alpha-Al$_{2}$O$_{3}$ [R-3c], Y-Zr pair (Y$_\text{Al}$–Zr$_\text{Al}$), charge 0, spin 1/2, about C3 symmetry, nucleus: O with 4 Al at 1.86 to 1.99 Å, 3.39 Å from the atom with the most spin, mean of 3 alike
functional: PBEsol on HSE06 geometries
¹⁷O A$_{iso}$: -3.60 MHz
axial component of the ¹⁷O hyperfine tensor, (A∥ − A$_{iso}$)/2: -0.49 MHz
quadrupolar coupling constant χ of oxygen-17: 2.07 MHz
spin density integrated over the atom's Voronoi cell: 0.009 electrons

protonolysis reaction W(CH$_{3}$)$_{6}$(g) + HCl(g) → W(CH$_{3}$)$_{5}$Cl(g) + CH$_{4}$(g)
functional: PBE0-D3(BJ)//ωB97X-D3(BJ)
remark: the same calculation in ωB97M-V missed its lab check on activation energies
ΔH‡(298 K) relative to separated reactants on the singlet surface: 25.8 kJ mol⁻¹

α-cristobalite SiO2(101) with 4.9 single silanols per nm², reaction Si-O-H* + Sn(NMe2)4 → Si-O-Sn(NMe2)3* + HNMe2 (next cycle's ligand exchange; following O-H* + SiCl4 → O-SiCl3* + HCl and then O-SiCl3* + H2O → O-SiCl2(OH)* + HCl and then O-SiCl2(OH)* + H2O → O-SiCl(OH)2* + HCl and then O-SiCl(OH)2* + H2O → O-Si(OH)3* + HCl; the grafted Si is bonded to one O of the surface), 1.63 nm² cell
functional: RPBE//r²SCAN+rVV10
remark: r2SCAN+rVV10 missed its lab check on barriers
activation energy from the adsorbed state: 0.62 eV
ΔE‡ relative to separated reactants: 0.48 eV
back-reaction barrier from the surface-bound products: 0.67 eV
overall energy barrier including desorption (largest rise from any state to a subsequent one): 0.62 eV

subsurface interstitial S under the Si/Ti-terminated Ti5Si3(0001) surface, 2.1 S atoms/nm², most stable site up to 2.15 Å deep
functional: rev-vdW-DF2
height of S relative to the top atomic plane of the clean surface: -1.23 Å
shortest S–Ti distance: 2.32 Å
net charge on sulfur (Bader partitioning): -1.44 e

amorphous In-Ga-O with In:Ga = 1:1, Ga atom (bonded to 5 O; to 4 O without the defect; 3.33 Å from the defect) at an O vacancy (charge +2; the missing O was bonded to 2 In and 1 Ga; nearest metals In at 2.3 Å, In at 2.4 Å, Ga at 3.3 Å, In at 3.4 Å and In at 3.6 Å)
functional: LAK on r²SCAN geometries
remark: such values missed their lab check; a learned potential made the glass
⁷¹Ga quadrupolar coupling constant C_Q: 28.8 MHz

reaction Ti(CH2)(CH3)Cp2* → Ti(CH3)Cp2* + CH2* on Si-terminated C49-TiSi2(021) (axes a < c < b)
functional: RPBE//rev-vdW-DF2
remark: this method puts whole depositions too far uphill
ΔE$_{rxn}$ (species adsorbed separately): 0.05 eV

amorphous InGaZnO$_{4}$ with a low mass density of 5.53 g cm⁻³, O atom (neighbours Zn at 1.94 Å (which has 4 O), Zn at 1.97 Å (2 O), Ga at 1.97 Å (4 O), In at 2.15 Å (5 O); 3.28 Å from the defect) at an O vacancy holding one H (charge 0; as H on metal; the missing O was bonded to 1 In and 2 Zn; nearest metals Zn at 1.5 Å, Zn at 2.2 Å, In at 2.3 Å, Ga at 3.0 Å and Zn at 3.4 Å)
functional: HSE06 on r²SCAN geometries
remark: a learned potential made the glass; it may ionize in a larger cell; this form is never the stable one in HSE06
l = 0 component of the spin population in the atom's PAW augmentation sphere: 0.004 electrons
on-site p spin magnetisation within the PAW radius: 0.031 electrons

bare InP (110) surface, reaction AsH2C(CH3)3(g) → AsHC(CH3)3* + H* (dissociative adsorption; AsHC(CH3)3 goes to the In atom and H to the P atom) at two top atoms that face each other across a trough (bare In and bare P), simulation box cross-sectional area: 1.47 nm2
functional: r²SCAN+rVV10
remark: not checked against measurements
energy of adsorption of the unreacted species (exothermic taken as negative): -1.01 eV
reaction energy ΔE$_{r}$ with respect to the isolated reactants: -0.84 eV

zinc-blende GaP [F-43m], Te on P's site next to a vacancy of P, charge +2, atom: Ga with 2 P at 2.41 Å, 1 Ga at 2.80 Å and 1 Te at 2.82 Å, 1.8 Å from the defect
functional: r2SCAN
Ga Bader charge q (ground state): 0.43 e
Δq$_{Bader}$(Ga) relative to the pristine bulk: -0.37 e

In-N bond-breaking step in wet etching of InN (modeled by the InF$_{2}$(H$_{2}$O)-NHIn(OH)$_{2}$(H$_{2}$O) cluster) by liquid water, +3 explicit H2O, pure H2O, hydrolysis
functional: ωB97M-V/SMD//B3LYP-D4
remark: this method missed its lab check; includes the metal's uptake of water; the metal may hold too few waters; forms with a further bridge, which can be much lower, were left out
ΔG(separated reactants → reactant complex) at 25 °C: -56.1 kJ mol⁻¹
G$_{rel}$(TS) referenced to separated reactants, In-N bond cleavage plus H transfer, 25 °C: 12.5 kJ mol⁻¹
free energy of the product complex with respect to the isolated reactants at 25 °C: -60.9 kJ mol⁻¹

SiC [P6$_{3}$mc], substitutional In on the Si site at the C core of the vacancy Frank partial, 4H polytype, b = 1/4[0001], u = ⟨11-20⟩, stacking-fault plane (0001), lowest-energy core model found, linear defect density 1 per 12.3 Å
functional: r2SCAN
remark: this method missed its lab check in Si
binding energy to the dislocation in charge state -1 (positive = attractive): 1.78 eV
binding energy to the dislocation in charge state +1 (positive = attractive): 3.73 eV
binding energy to the dislocation in charge state 0 (positive = attractive): 2.81 eV

Cu [Fm-3m], ordered Te-for-Cu substitution (1 per 16 Cu sites), Cu$_{15}$Te (charge state 0, space group Im-3m)
functional: RPBE
average lattice constant a (per host unit cell): 3.757 Å

Cl-terminated Si$_{0.5}$Ge$_{0.5}$(100)-(2×1) (one Cl per dimer atom) after adsorption of 6.5 O atoms/nm², periodic surface cell, 1.23 nm² in area
functional: r²SCAN+rVV10
remark: a rebuilt layer, which a real surface needn't reach; one random arrangement of the alloy
mean net Bader charge before modification, lifted surface Si atoms bonded to 3 added O atoms: 0.56 e
average Bader charge after modification on lifted surface Si bonded to 3 added O: 2.96 e
mean intact Si–Ge back-bond length prior to modification for a raised surface Si atom that binds 3 added O: 2.401 Å
d$_{avg}$ of uncleaved silicon–germanium back bonds once the surface is modified (lifted surface Si carrying 3 added O): 2.402 Å

ZrO$_{2}$ with an amorphous structure, reaction Zr-O + H2S → Zr-SH + H-O of one molecule with one Zr-O bond, at a typical 2.18 Å bond making Zr–O–Zr angles of 102° and 103°, target Zr bonded to 7 O, leaving O to 3 Zr
functional: r²SCAN+rVV10
remark: barely checked against measurements; a learned potential made the glass; other bonds change too; probably about 0.2 eV too low, to judge by coupled cluster on molecules; the search is unsure in glasses with a metal; the attacked bond doesn't fully break; a higher saddle may lie on the way
saddle-point energy (isolated molecule + pristine glass taken as zero): 4.00 eV
activation energy relative to the molecule's lowest-energy state next to the bond: 0.51 eV

polar orthorhombic (Pca21) ZrO2 with Mg on 6.25% of the cation sites and compensating vacancies on 3.12% of the O sites, (001) film at 0% biaxial strain, one quasi-random Zr30Mg2O62 cell
functional: r²SCAN+rVV10
remark: the polar phase is strongly distorted
mean polar displacement of the anions from their fluorite sites: 0.206 Å

amorphous In-Zn-O with In:Zn = 5:1, O atom (neighbours Zn at 1.98 Å (which has 4 O), In at 2.11 Å (5 O), In at 2.22 Å (6 O), In at 2.26 Å (4 O); 2.67 Å from the defect) at an O vacancy holding one H (charge +1; as H on metal; the missing O was bonded to 4 In; nearest metals In at 2.0 Å, In at 2.4 Å, In at 2.4 Å, In at 2.9 Å and In at 3.4 Å)
functional: HSE06 ΔSCF on r²SCAN geometries
remark: not checked against measurements; a learned potential made the glass; without the cell's charged background, about 0.2 eV higher per unit of positive charge
core-electron binding energy shift ΔCEBE of O 1s from the O mean in the defect-free film: 0.67 eV

extra Ag atom in fluorosilicate glass (SiOF) with 7% F, charge state 0, averaged over cells
functional: r²SCAN+rVV10 on r²SCAN geometries
remark: not checked against measurements; the glass is a bond-switching model
E$_{m}$ for migration 10 Å away from the lowest-energy site: 0.76 eV

Ni atom inserted into amorphous In$_{2}$O$_{3}$, charge state +2, averaged over cells
functional: HSE06 on r²SCAN geometries
remark: not checked against measurements; a learned potential made the glass; charge or spin leaves the guest in some cells; an electronic state is unsure
E$_{m}$ for migration 10 Å away from the lowest-energy site: 2.19 eV

the reaction MoI2* + H* → MoI* + HI* on Mo/Si-terminated tetragonal MoSi2(110)
functional: rev-vdW-DF2
remark: a lower path, on which other bonds change too, may exist
Mo-I bond length in the transition state (breaking bond): 4.36 Å
length of the forming I-H bond in the transition state: 1.77 Å
imaginary frequency of the transition state (magnitude, rigid slab): 293 cm-1
net Bader charge of the adsorbate at the transition state: -0.49 e
zero-point energy contribution to the forward activation barrier: -0.05 eV

substitutional Ir on one Si site 1.4 Å below the Si-terminated NiSi$_{2}$(111) surface
functional: BEEF-vdW on rescaled rev-vdW-DF2 geometries
remark: the same calculation in rev-vdW-DF2 missed its lab check on pure metals
formation energy of substitutional Ir on the Si site (referenced to the elemental solids): 0.10 eV
energy of the impurity at this site relative to the same kind of site 4.6 Å deep (negative means more stable here): 0.24 eV

simulation model 2 of a non-crystalline SiO$_{2}$ layer over non-crystalline InGaZnO$_{4}$, Ga atom (bonded to 3 O at 1.82 to 1.89 Å and 1 N at 1.91 Å; bonded to the added N; 4.1 Å into the amorphous InGaZnO4 from the interface) at an O vacancy with added N (charge -1; 2.2 Å into the amorphous InGaZnO4 from the interface) in a stack
functional: HSE06
remark: one small model of the interface; includes a wider rearrangement of the stack
ground-state Ga partial charge from intrinsic atomic orbitals: 1.00 e

(2×1)-reconstructed Si(100) surface with each dimer atom capped by a single F, etch step (*Si)2(*SiF)SiF + F2(g) → (*Si)2SiF2 + *SiF2 (F2 breaking the Si-Si dimer bond; doped with As; As in place of a subsurface Si, two bonds from the site), simulation box with 1.18 nm² in-plane area
functional: HSE06-D3(BJ)//r²SCAN+rVV10
remark: not checked against measurements; a state is metallic, and so sensitive to the k-mesh; for very heavy doping, and the dopant's effect is uncertain by about 0.1 eV; its electronic state is in doubt
ΔE$_{rxn}$ from isolated reactants to product: -8.09 eV

gaseous c-C4HF7, name: heptafluorocyclobutane
functional: G0W0@ωB97X-D3(BJ)//ωB97X-D3(BJ)
remark: not checked against measurements
binding energy of occupied level 12, counted from the highest, with levels of like energy grouped: 20.7 eV
binding energy of occupied level 13, counted from the highest, with levels of like energy grouped: 21.2 eV
binding energy of occupied level 14, counted from the highest, with levels of like energy grouped: 22.1 eV
binding energy of occupied level 15, counted from the highest, with levels of like energy grouped: 23.9 eV
binding energy of occupied level 16, counted from the highest, with levels of like energy grouped: 24.1 eV
binding energy of occupied level 17, counted from the highest, with levels of like energy grouped: 28.8 eV

cubic AlAs, Sc replacing Al, lowest-energy structure taken separately for each charge
functional: HSE06
remark: not checked against measurements
principal value of the isotropic elastic dipole tensor, P, for q = 0 (positive = expansive): 5.1 eV